DFT results

IrP2 (space group #14) by DFT (PBEsol) -> average volume per atom 15.1 Å3/atom
Rh3Cu (space group #139), (100) surface, 9.3 Å slab by optB88-vdW (remark: doubtful: it includes the strain energy of another functional's geometry) -> surface energy γ 2.32 J m-2
RuAl12 (space group #204), neutral ruthenium-on-aluminum antisite, 26-atom supercell by r²SCAN+rVV10+SOC -> mean density of states in a window of roughly ±0.4 eV centred on E_F 0.321 states/eV per atom
Hf2ZrS2Se4, free-standing 2D crystal by hybrid DFT (HSE06) -> electron affinity (EA) 4.87 eV
LaYCo2 (space group #38) by hybrid DFT (HSE06) (remark: doubtful: it includes the strain energy of another functional's geometry) -> formation energy 0.29 eV atom⁻¹
TiWCo4 (space group P-6m2), Hf substituting for Ti, 1 in 6 by SevenNet-0 (machine-learned potential) -> ΔE_sub -0.03 eV
ZrNiGe (space group #62) by hybrid DFT (HSE06) (remark: doubtful: it includes the strain energy of another functional's geometry) -> formation energy -0.88 eV atom⁻¹
PdNb2Se6 (space group #12), neutral interstitial niobium, 27-atom supercell by DFT (r2SCAN) -> mean density of states in a window of roughly ±0.4 eV centred on E_F 0.305 states/eV per atom